* PtSeTe in C2/m, no. 12, V(Pt)⁰ center (next to 3 Se and 3 Te), 36-atom supercell, referenced to the pure elements: MACE-MPA-0 (machine-learned potential) (remark: doubtful: it includes the strain energy of another functional's geometry) defect formation energy 1.57 eV